Simulation summary

We ran r2SCAN on Cu in dilute solid solution in La<sub>2</sub>Rh<sub>3</sub>Sn<sub>5</sub> (No. 72) (remark: it replaces Rh) and found that its heat of solution at saturation is -0.05 eV and its change of volume is 1.0 Å³ per solute atom. When In-site Cr (CrIn) in CdInPSe (No. 160) is calculated with r2SCAN+rVV10 with HSE06 band edges (remark: further charges may be stable), the zero phonon line (electron capture at charge +1) is 0.95 eV, the relaxation energy (electron capture at charge +1) is 0.25 eV, the mean phonon energy (electron capture at charge +1) is 28 meV, the lower bound on the Huang Rhys factor (electron capture at charge +1) is 8.8, the classical barrier to nonradiative capture (electron capture at charge +1) is 0.50 eV and the emission peak if radiative (electron capture at charge +1) is 0.70 eV.